Calculated properties

transition-state theory on r2SCAN+rVV10 (no better than guessing on published processes) gives the initial uptake of Mo(CO)6 after the inhibitor 1,3-dimethylimidazol-2-ylidene (100 Pa; a layer with a one-molecule gap in each cell wherever it stays) on bare Mo(110) versus amorphous Si3N4 with 4.3 NH2 and 4.3 NH per nm² (p_precursor = 10 Pa) (remark: this method missed its lab check on sticking probabilities; first steps on ideal surfaces, not a film's selectivity; one patch of a glass that a learned potential made; the slab has a lower form; this approach missed its lab check on selectivity; uptake on Mo(110) is rough) a log10 of the relative uptake rate on Mo(110) versus Si3N4 at 150 °C of 11.8, a log10 of the relative uptake rate on Mo(110) versus Si3N4 at 250 °C of 10.3 and a log10 of the relative uptake rate on Mo(110) versus Si3N4 at 350 °C of 9.3.